C₂SiTaTi₂ in P3m1, trigonal, +1.5% shear strain between [1-100] and [11-20]
functional: GGA-PBEsol
energy relative to the unstrained cell: 1.012 meV/atom
shear stress: 1.817 GPa

Te₈TiW in P422, tetragonal, -2.4% biaxial strain in the (001) plane
functional: MACE-MPA-0 (machine-learned potential)
energy relative to the unstrained cell: 11.20 meV/atom
mean in-plane stress, positive in tension: -2.693 GPa

Co₃Ni₂Si₁₀ in Immm, orthorhombic, -2% biaxial strain in the (100) plane
functional: GFN1-xTB (tight binding)
energy relative to the unstrained cell: 6.857 meV/atom
mean in-plane stress, positive in tension: -4.062 GPa

GaBP2 in R3m, -1.5% biaxial strain in the (0001) plane
functional: GGA-PBEsol
energy relative to the unstrained cell: 5.707 meV/atom
mean in-plane stress, positive in tension: -3.932 GPa

α-GaN, -2% biaxial strain in the (0001) plane
functional: PET-MAD-S 1.6 (machine-learned potential)
energy relative to the unstrained cell: 12.84 meV/atom
mean in-plane stress, positive in tension: -9.255 GPa

ordered Ga₀.₈Al₀.₂P in Imm2, orthorhombic, -0.5% biaxial strain in the (010) plane
functional: PET-OMat-S (machine-learned potential)
energy relative to the unstrained cell: 0.582 meV/atom
mean in-plane stress, positive in tension: -0.876 GPa

SnSiGe2 in P-4m2, -3% uniaxial strain along [100]
functional: GFN1-xTB (tight binding)
energy relative to the unstrained cell: 5.318 meV/atom
uniaxial stress, positive in tension: -2.318 GPa

BiSbSeTe₂, freestanding sheet, +2% biaxial strain in its plane
functional: PBE+D3(BJ)
energy relative to the unstrained cell: 5.723 meV/atom
mean in-plane stress, positive in tension: 1.466 N/m

w-AlN, +1% biaxial strain in the (0001) plane
functional: SevenNet-0 (machine-learned potential)
energy relative to the unstrained cell: 2.690 meV/atom
mean in-plane stress, positive in tension: 3.995 GPa

NbMoN2 in P-3m1, +1.6% biaxial strain in the (0001) plane, other dimensions held
functional: GGA-PBE
remark: doubtful
energy relative to the unstrained cell: 11.53 meV/atom

cuprite Cu₂O, -1.5% uniaxial strain along [001]
functional: LDA+U
energy relative to the unstrained cell: 0.101 meV/atom
uniaxial stress, positive in tension: -0.162 GPa

PtS₂ in P3̄m1, trigonal, +2% biaxial strain in the (0001) plane
functional: PBE+D3(BJ)
energy relative to the unstrained cell: 10.06 meV/atom
mean in-plane stress, positive in tension: 4.751 GPa

Ba₂O₉SrTi₃ in Cmmm, orthorhombic, -0.75% uniaxial strain along [001]
functional: MACE-MPA-0+D3(BJ) (machine-learned potential)
energy relative to the unstrained cell: 0.566 meV/atom
uniaxial stress, positive in tension: -1.946 GPa

AgCo in R3̄m, rhombohedral, +0.75% uniaxial strain along [0001]
functional: MACE-MPA-0 (machine-learned potential)
energy relative to the unstrained cell: 0.403 meV/atom
uniaxial stress, positive in tension: 1.199 GPa

GaAlAsSb in R3m, +1% uniaxial strain along [0001]
functional: PET-OMat-S (machine-learned potential)
energy relative to the unstrained cell: 0.860 meV/atom
uniaxial stress, positive in tension: 1.007 GPa

CuGd₂O₄ in I4/mmm, tetragonal, -1.5% biaxial strain in the (001) plane
functional: MACE-MPA-0 (machine-learned potential)
energy relative to the unstrained cell: 7.080 meV/atom
mean in-plane stress, positive in tension: -5.933 GPa

InGa4As5 in Imm2, +2% biaxial strain in the (001) plane, other dimensions held
functional: GFN1-xTB (tight binding)
energy relative to the unstrained cell: 7.542 meV/atom
mean in-plane stress, positive in tension: 2.382 GPa

AgCu in P4/mmm, tetragonal, +3% uniaxial strain along [001], other dimensions held
functional: GGA-PBEsol
remark: doubtful: the k-mesh, or the interpolation on it, may be too coarse
energy relative to the unstrained cell: 3.972 meV/atom
uniaxial stress, positive in tension: 4.536 GPa

ordered ZnS₀.₅Se₀.₅ in P4̄m2, tetragonal, +2.25% biaxial strain in the (001) plane
functional: LAK
energy relative to the unstrained cell: 4.299 meV/atom
mean in-plane stress, positive in tension: 1.559 GPa

ordered In₀.₅Ga₀.₅S, freestanding sheet, -0.5% biaxial strain in its plane
functional: RPBE
energy relative to the unstrained cell: 0.346 meV/atom
mean in-plane stress, positive in tension: -0.369 N/m

ordered Hf₀.₇₅Zr₀.₂₅O₂ in Amm2, orthorhombic, -1.6% uniaxial strain along [010]
functional: GGA-PBE
remark: doubtful: it includes the strain energy of another functional's geometry
energy relative to the unstrained cell: 5.770 meV/atom

Ga2SbAs in P3m1, +3% biaxial strain in the (0001) plane, other dimensions held
functional: PET-MAD-S 1.6 (machine-learned potential)
energy relative to the unstrained cell: 18.79 meV/atom
mean in-plane stress, positive in tension: 3.664 GPa

As, sheet, +1% biaxial strain in its plane
functional: MS2
remark: doubtful: it relaxed to a cell whose proportions differ from the given one's by over 8%
energy relative to the unstrained cell: 1.861 meV/atom
mean in-plane stress, positive in tension: 0.660 N/m

Mo₃N₄Ta₃ in P4mm, tetragonal, +2.25% shear strain between [001] and [110]
functional: MACE-MPA-0 (machine-learned potential)
energy relative to the unstrained cell: 1.141 meV/atom
shear stress: 1.383 GPa